First-principles data

At the r²SCAN + spin-orbit coupling level, hafnium diphosphide in Pnma (remark: The undoped crystal's own electrons and holes change the coefficient by 10 μV/K or more up to 10²¹ per cm³ at 300 K, up to 10²¹ at 600 K and up to 10²¹ at 900 K, and the second set's often at heavier doping and lower temperature too. Those values, of which some even have their sign reversed, hang on the overlap, and on giving electrons and holes the same relaxation time. r2SCAN can close a real gap. HSE06 gives these bands no gap) shows an intrinsic Seebeck coefficient at room temperature with DOS scattering of 14 μV K⁻¹ and an intrinsic Seebeck coefficient at 600 K with DOS scattering of 13 μV K⁻¹.
At the HSE06 + spin-orbit coupling level, MoWS4 in P-6m2 shows an intrinsic Seebeck coefficient at 600 K with DOS scattering of 582 μV K⁻¹ and an intrinsic Seebeck coefficient at 900 K with DOS scattering of 435 μV K⁻¹.
According to HSE06 + spin-orbit coupling, copper magnesium tin selenide in P-42m has an intrinsic Seebeck coefficient at room temperature with DOS scattering of -690 μV K⁻¹, an intrinsic Seebeck coefficient at 600 K with DOS scattering of -362 μV K⁻¹ and an intrinsic Seebeck coefficient at 900 K with DOS scattering of -251 μV K⁻¹.
At the HSE06 + spin-orbit coupling level, GaBiSr2O6 in I4/m shows an intrinsic Seebeck coefficient at 900 K with DOS scattering of -966 μV K⁻¹.
According to HSE06 + spin-orbit coupling, Ba2SrTe3 in P-3m1 has an intrinsic Seebeck coefficient at 900 K with DOS scattering of -290 μV K⁻¹.
According to r²SCAN + spin-orbit coupling, MoS2 in P63/mmc has an intrinsic Seebeck coefficient at 600 K with DOS scattering of 659 μV K⁻¹.
At the HSE06 + spin-orbit coupling level, SnCu2O3 in Imm2 shows an intrinsic Seebeck coefficient at room temperature with DOS scattering of -103 μV K⁻¹, an intrinsic Seebeck coefficient at 600 K with DOS scattering of -86 μV K⁻¹ and an intrinsic Seebeck coefficient at 900 K with DOS scattering of -80 μV K⁻¹.
According to HSE06 + spin-orbit coupling, AlFe4VSi2 in R-3m has an intrinsic Seebeck coefficient at 900 K with DOS scattering of 780 μV K⁻¹.
According to r²SCAN + spin-orbit coupling, AgPSe in Pnma (remark: The undoped crystal's own electrons and holes change the coefficient by 10 μV/K or more up to 10²⁰ per cm³ at 300 K, up to 10²⁰ at 600 K and up to 10²¹ at 900 K, and the second set's often at heavier doping and lower temperature too. Those values, of which some even have their sign reversed, hang on the overlap, and on giving electrons and holes the same relaxation time. r2SCAN can close a real gap) has an intrinsic Seebeck coefficient at room temperature with DOS scattering of 2 μV K⁻¹.
According to HSE06 + spin-orbit coupling, ZrCu2TeSeS in C2/m has an intrinsic Seebeck coefficient at room temperature with DOS scattering of 905 μV K⁻¹.
According to HSE06 + spin-orbit coupling, In3AgAs2S2 in P-4m2 has an intrinsic Seebeck coefficient at 600 K with DOS scattering of -548 μV K⁻¹ and an intrinsic Seebeck coefficient at 900 K with DOS scattering of -351 μV K⁻¹.
According to HSE06 + spin-orbit coupling, strontium zirconium selenide in Pnma has an intrinsic Seebeck coefficient at room temperature with DOS scattering of 505 μV K⁻¹.
According to HSE06 + spin-orbit coupling, Sc3LaS6 in P21/m has an intrinsic Seebeck coefficient at 900 K with DOS scattering of 8 μV K⁻¹.
According to r²SCAN + spin-orbit coupling, BaSrMgP2 in Cmc21 has an intrinsic Seebeck coefficient at 600 K with DOS scattering of -956 μV K⁻¹.
At the HSE06 + spin-orbit coupling level, full-Heusler AlNbFe2 shows an intrinsic Seebeck coefficient at 600 K with DOS scattering of -313 μV K⁻¹ and an intrinsic Seebeck coefficient at 900 K with DOS scattering of -278 μV K⁻¹.
At the HSE06 + spin-orbit coupling level, CaBaTe2 in R-3m shows an intrinsic Seebeck coefficient at 900 K with DOS scattering of -71 μV K⁻¹.
At the r²SCAN + spin-orbit coupling level, Sn2Ni2NbSc in R3m (remark: The undoped crystal's own electrons and holes change the coefficient by 10 μV/K or more up to 10¹⁹ per cm³ at 600 K and up to 10²⁰ at 900 K, and the second set's often at heavier doping and lower temperature too. Those values, of which some even have their sign reversed, hang on the gap, and on giving electrons and holes the same relaxation time. HSE06 gives these bands a gap of 0.60 eV) shows an intrinsic Seebeck coefficient at room temperature with DOS scattering of -41 μV K⁻¹.
According to r²SCAN + spin-orbit coupling, La3Si3Cl2 in C2/m (remark: The undoped crystal's own electrons and holes change the coefficient by 10 μV/K or more up to 10²¹ per cm³ at 300 K, up to 10²¹ at 600 K and up to 10²¹ at 900 K, and the second set's often at heavier doping and lower temperature too. Those values, of which some even have their sign reversed, hang on the overlap, and on giving electrons and holes the same relaxation time. r2SCAN can close a real gap. HSE06 gives these bands no gap) has an intrinsic Seebeck coefficient at room temperature with DOS scattering of -22 μV K⁻¹.
At the HSE06 + spin-orbit coupling level, PbTe2 in Pa-3 shows an intrinsic Seebeck coefficient at 900 K with DOS scattering of -4 μV K⁻¹.
According to HSE06 + spin-orbit coupling, Mg5BaSi3 in Cmcm has an intrinsic Seebeck coefficient at room temperature with DOS scattering of 19 μV K⁻¹ and an intrinsic Seebeck coefficient at 600 K with DOS scattering of -8 μV K⁻¹.
According to r²SCAN + spin-orbit coupling, In2Sr in P63/mmc (remark: The undoped crystal's own electrons and holes change the coefficient by 10 μV/K or more up to 10²⁰ per cm³ at 300 K, up to 10²⁰ at 600 K and up to 10²⁰ at 900 K, and the second set's often at heavier doping and lower temperature too. Those values, of which some even have their sign reversed, hang on the overlap, and on giving electrons and holes the same relaxation time. r2SCAN can close a real gap. HSE06 gives these bands no gap) has an intrinsic Seebeck coefficient at 600 K with DOS scattering of 4 μV K⁻¹ and an intrinsic Seebeck coefficient at 900 K with DOS scattering of 3 μV K⁻¹.
According to HSE06 + spin-orbit coupling, Sr3Mo2N6 in Imm2 has an intrinsic Seebeck coefficient at 900 K with DOS scattering of -1035 μV K⁻¹.
According to HSE06 + spin-orbit coupling, Ba3Si2As4 in C2/c has an intrinsic Seebeck coefficient at 600 K with DOS scattering of -1091 μV K⁻¹.
At the HSE06 + spin-orbit coupling level, CZTSe in I-42m shows an intrinsic Seebeck coefficient at room temperature with DOS scattering of -959 μV K⁻¹, an intrinsic Seebeck coefficient at 600 K with DOS scattering of -471 μV K⁻¹ and an intrinsic Seebeck coefficient at 900 K with DOS scattering of -306 μV K⁻¹.